{"compound": "Hf3Ru4Ge4", "space_group": "Immm, No. 71", "method": "PET-OMat-S (machine-learned potential)", "compression modulus [GPa]": 179}
{"compound": "Ag2CdGeSe2Te2", "space_group": "Fmm2, No. 42", "method": "SevenNet-0 (machine-learned potential)", "compression modulus [GPa]": 40}
{"compound": "Ca2MgCu2", "space_group": "Immm, No. 71", "method": "r2SCAN meta-GGA", "compression modulus [GPa]": 42}
{"compound": "RbInP", "space_group": "C2/m, No. 12", "method": "r2SCAN meta-GGA", "compression modulus [GPa]": 29}
{"compound": "BaPdSn2", "space_group": "Cmcm, No. 63", "method": "DFT (PBEsol)", "compression modulus [GPa]": 61}
{"compound": "CaIn2I4", "space_group": "C2/m, No. 12", "method": "PET-MAD-S 1.6 (machine-learned potential)", "compression modulus [GPa]": 8}
{"compound": "ZrTa2SiC4", "space_group": "P3m1, No. 156", "method": "DFT (PBEsol)", "compression modulus [GPa]": 190}
{"compound": "LiCuBi2Se4", "space_group": "P2/m, No. 10", "method": "PET-OMat-S (machine-learned potential)", "compression modulus [GPa]": 49}
{"compound": "NiGeO3", "space_group": "Cmcm, No. 63", "method": "CHGNet 0.3.0 (machine-learned potential)", "compression modulus [GPa]": 163}
{"compound": "C24H10F24N10Co2", "space_group": "P-1", "method": "rVV10", "compression modulus [GPa]": 11}
{"compound": "Ni2Ga2Se5", "space_group": "P-3m1, No. 164", "method": "r²SCAN+rVV10", "compression modulus [GPa]": 47}
{"compound": "Hg3Zn5S6Te2", "space_group": "P3m1", "method": "Stillinger-Weber (force field)", "compression modulus [GPa]": 89}
{"compound": "InGa4Al2As7", "space_group": "R3m, No. 160", "method": "MACE-MPA-0 (machine-learned potential)", "compression modulus [GPa]": 65}
{"compound": "Ti2TaMn", "space_group": "I4/mmm, No. 139", "method": "PET-OMat-S (machine-learned potential)", "compression modulus [GPa]": 155}
{"compound": "GdCdAsO", "space_group": "P4/nmm, No. 129", "method": "MACE-MPA-0 (machine-learned potential)", "compression modulus [GPa]": 78}
{"compound": "Ag7Pb", "space_group": "Fm-3m, No. 225", "method": "PET-OMat-S (machine-learned potential)", "compression modulus [GPa]": 72}